Calculated properties

| crystal | symmetry | system | theory | remark | result |
|---|---|---|---|---|---|
| Na3SF | Pnma | - | r²SCAN+rVV10 | - | atomic volume 17.0 Å3/atom |
| BiScSe$_3$ | Pnma, No. 62 | - | r²SCAN+rVV10 | - | calculated bandgap energy 1.34 eV |
| Rb$_8$Li$_8$Mg$_7$NiO$_{16}$ | Cm, No. 8 | - | HSE06 hybrid DFT | - | calculated bandgap energy 3.68 eV |
| ZrTi$_7$Sn$_{16}$O$_{32}$ | I222, No. 23 | - | r²SCANh | - | atomic volume 15.5 Å3/atom |
| Ba$_2$TeSe$_3$ | Immm, No. 71 | - | r²SCAN+rVV10 | - | net spin moment 0.00 Bohr magnetons per atom |
| CuAsO$_4$ | C2/c, No. 15 | (11$\bar{1}$) facet | r2SCAN meta-GGA | - | IP 8.28 eV |
| Hg$_2$W$_2$O$_7$ | P2/c, No. 13 | - | r2SCAN meta-GGA | - | formation energy -1.79 eV atom⁻¹ |
| Ca$_7$PbPd$_8$Te$_8$O$_{48}$ | P$\bar{3}$, No. 147 | - | r²SCANh | - | net spin moment 0.00 Bohr magnetons per atom |
| Zr$_6$Rh$_7$Al$_{16}$ | Fm$\bar{3}$m, No. 225 | (111) facet, slab: large | RPBE | - | RPBE adsorption energy of H -1.295 eV |
| Ti$_8$C$_2$N$_3$ | C2/m, No. 12 | dilute solid solution of magnesium | DFT (PBEsol) | - | enthalpy of solution of Mg substituting for Ti 1.02 eV; heat of solution of magnesium on the titanium sublattice at the solubility limit 1.02 eV; misfit volume of substitutional magnesium on the titanium sublattice 2.1 Å3 |
| KBa$_4$Sb$_3$O | I4/mcm, No. 140 | - | evGW0 | - | calculated bandgap energy 2.16 eV |
| HfSe5 | Cmcm | - | r²SCAN+D4 | - | atomic volume 26.3 Å3/atom |
| YNiGa$_2$ | Cmcm, No. 63 | (010) facet | RPBE | on (010), next to Ga, Ni and Y | RPBE dissociative adsorption energy of N$_2$ (adjacent fragments) 0.07 eV |
| La$_4$Sn$_2$O | I4/mmm, No. 139 | - | r²SCAN+rVV10 | - | formation energy -1.51 eV atom⁻¹ |
| SrCu$_2$GeSe$_4$ | Ama2, No. 40 | - | r2SCAN meta-GGA | - | ionisation energy of a hydrogen-like donor 58.0 meV; effective Bohr radius of a hydrogenic donor 10.2 Å; static relative permittivity ε$_r$ screening a point charge 12.2 |
| Sc2GeTe4 | C2/m | - | r²SCANh | - | calculated smallest direct band-gap energy E$_g$,dir 1.67 eV; calculated E$_{gap}$ with SO coupling 1.34 eV; density ρ 5.35 g cm⁻³; energy relative to the most stable decomposition products 52 meV per atom |
| Ba$_2$TiSe$_4$ | P2$_1$/m, No. 11 | - | HSEsol | - | calculated bandgap energy 2.64 eV |
| cobalt monoboride (CoB) | Pnma, No. 62 | dilute solid solution of rhodium | r2SCAN meta-GGA | - | enthalpy of solution of Rh substituting for Co -0.25 eV; heat of solution of rhodium on the cobalt sublattice at the solubility limit 0.62 eV; misfit volume of substitutional rhodium on the cobalt sublattice 4.8 Å3; E$_b$(Rh_Co–vacancy) 0.16 eV |
| FeNi$_2$ | Immm, No. 71 | (110) facet, slab: large | RPBE | - | RPBE adsorption energy of O 0.036 eV |
| V$_3$GaC$_2$ | P6$_3$/mmc, No. 194 | O$_{\mathrm{i}}$ defect | r2SCAN meta-GGA | - | binding energy (BE) of one additional O atom 1.77 eV; relaxation volume of one O interstitial 5.7 Å3; Δμ$_{tot}$ of the cell upon incorporation of a single O atom 0.00 Bohr magnetons |
| LiAsN2 | Pna21 | - | r2SCAN meta-GGA | - | incompressibility 110 GPa |
| Ca3Au4 | R-3 | - | r²SCAN+rVV10 | - | incompressibility 62 GPa |
| SrCaSmBiO$_6$ | P$\bar{1}$, No. 2 | (001) facet | r²SCAN+rVV10 | from the mean of two faces 0.8 eV apart; about 1.1 eV more on a face of like energy; 4f levels left out | electron affinity (semilocal DFT) 2.81 eV; ionisation energy I at the semilocal level 5.39 eV |
| La$_2$C$_2$Cl | C2/c, No. 15 | - | r²SCAN+rVV10 | - | density ρ 5.41 g cm⁻³; energy relative to the most stable decomposition products -52 meV per atom; E$_{coh}$ per atom 6.22 eV atom⁻¹; density of states at the Fermi level 0.28 per eV per atom |
| CuCdAlTe$_3$ | Cc, No. 9 | - | r2SCAN meta-GGA | - | density ρ 5.45 g cm⁻³; energy relative to the most stable decomposition products 17 meV per atom; E$_{coh}$ per atom 3.02 eV atom⁻¹ |
| Lu2Rh3Ge | R-3m | (20-25) surface | r2SCAN meta-GGA | - | specific surface energy 1.75 J/m² |
| famatinite-type Cu$_3$SbSe$_4$ | - | - | r²SCAN+rVV10 | - | equilibrium crystal shape (ECS) elongation 1; flatness of the crystal's equilibrium form 1.05; fractional area of the dominant set of symmetry-equivalent faces on the Wulff polyhedron 50 %; average surface energy of the equilibrium crystal shape 0.445 J/m²; ΔE$_f$ (5 nm particle) -0.137 eV atom⁻¹; sphericity (Wulff construction) 0.94 |
| MgAu5 | P-62m | - | r2SCAN meta-GGA | - | formation energy -0.26 eV atom⁻¹ |
| CaCdSe$_2$ | P$\bar{4}$m2, No. 115 | - | G0W0 from r²SCAN (with r²SCAN's spin-orbit coupling added) | - | calculated lowest direct energy gap at the G0W0 level including spin–orbit interaction 3.08 eV; calculated direct QP gap minus fundamental QP gap (G_0W_0, SOC included) 0.04 eV |
| HfZr$_3$O$_8$ | I$\bar{4}$2m, No. 121 | Al$_{\mathrm{i}}$ defect | r²SCAN, against HSE06's band edges | - | deepest defect transition level, from the nearer of the VBM and CBM 0.71 eV |
| MgHg$_2$Se$_2$S | Cmc2$_1$, No. 36 | (100) facet | r²SCAN+rVV10 | - | specific surface energy 0.29 J/m² |
| luzonite Ga$_3$AlAs$_4$ | - | - | r²SCAN+rVV10 | - | net spin moment 0.00 Bohr magnetons per atom |